{"formula": "the reaction MoCl4* → MoCl3* + Cl* on Mo(110) precovered with 10.7 O per nm²", "case": "1.12 nm² cell", "xc": "optB88-vdW//rev-vdW-DF2", "remark": "the same calculation in rev-vdW-DF2 missed its lab check on clean surfaces' barriers; the layer has a lower arrangement that the search missed", "transition-state energy relative to the gas-phase reactant [eV]": -2.66, "coverage-induced shift of the transition-state energy from its clean-surface value, both relative to the gas phase [eV]": 2.81}
{"formula": "interstitial H in non-crystalline In-Ga oxide of metal ratio In:Ga = 3:1", "case": "180-atom model no. 7", "xc": "r²SCAN + transition-state theory", "remark": "a learned potential made the glass; the activation energy is too high, to judge by measurements", "activation energy of the defect diffusion coefficient, charge +1, 100–400 °C [eV]": 1.11, "log10 D0 (cm²/s), q = +1, 100–400 °C": -1.3}